crystal; space group; case; method; result
BiMgSeS; R3m; -; WC; "DOS within ~0.2 eV of EF 0.361 states/eV per atom; Fermi velocity averaged over the Fermi surface 5.774 10⁵ m/s"
CuIr5; P4/mmm; at the lattice parameters of Ni5Cu; LDA; DOS within ~0.2 eV of EF 0.631 states/eV per atom
Al2NiCo2; R3m; -; r2SCAN; "DOS within ~0.2 eV of EF 0.797 states/eV per atom; spin polarisation of the electronic states near the Fermi level -55.69 %; isotropic shear modulus μ (Hill approximation) 74.91 GPa; aggregate Young's modulus Y (VRH) 193.5 GPa; second-order elastic constant C11 297.8 GPa; second-order elastic constant C12 89.11 GPa"
Rh4AlHf5; P4/mmm; -; LDA (VWN); DOS within ~0.2 eV of EF 0.812 states/eV per atom
ditantalum boride; I4/mcm; (001) in-plane biaxial strain of +4.5%, no out-of-plane cell relaxation; LDA; "DOS within ~0.2 eV of EF 0.517 states/eV per atom; elastic strain energy 97.48 meV/atom; mean in-plane normal stress in the tension-positive convention 23.80 GPa"
Hg2PoTe; P4/mmm; +3% uniaxial strain along [110]; LDA; "DOS within ~0.2 eV of EF 0.570 states/eV per atom; Fermi velocity averaged over the Fermi surface 7.641 10⁵ m/s; uniaxial stress σ (positive in tension) 3.041 GPa"
Ga2InPdLa; Imm2; (100) in-plane biaxial strain of +4.5%, no out-of-plane cell relaxation; vdW-DF-C09; DOS within ~0.2 eV of EF 0.546 states/eV per atom
BiIn5Ag2Ni2; P3m1; -1.5% equibiaxial strain in (0001); r2SCAN+rVV10; "DOS within ~0.2 eV of EF 0.452 states/eV per atom; mean in-plane normal stress in the tension-positive convention -1.896 GPa"
V3PbC; Cmcm; on the lattice of V3GeC; r2SCAN; DOS within ~0.2 eV of EF 0.647 states/eV per atom
D022 InPd3; -; -; PBEsol; "DOS within ~0.2 eV of EF 0.442 states/eV per atom; Fermi velocity averaged over the Fermi surface 5.914 10⁵ m/s"
PdPt6Fe; Pmm2; at the lattice parameters of FeCo6Pd; HSE06; "DOS within ~0.2 eV of EF 0.571 states/eV per atom; spin polarisation of the electronic states near the Fermi level -20.56 %; maximum spin magnetic moment on a single atom 3.331 μ_B"
V3Hf; P4/nmm; -; LDA; DOS within ~0.2 eV of EF 1.476 states/eV per atom